Simulation summary

| compound | space group | theory | calculated energy band gap [eV] |
|---|---|---|---|
| tetragonal CoPt6Ni | No. 123 | HSE06 | 0.00 |